Calculated properties

- B at the Cu(111)/TiN(111) coincidence interface with Ti-terminated TiN, one impurity atom per 0.66 nm², near-coincidence match of 4:3 surface cells, in-plane rotation 30°, misfit accommodated by straining TiN -2.4% and -2.4%: r2SCAN (remark: not checked against measurements; an idealized interface, with no sites tried inside the TiN; the conductor would break within itself first) free-surface segregation energy (interstitial, bulk Cu reference, solute on the Cu fracture face, negative = binding) -0.36 eV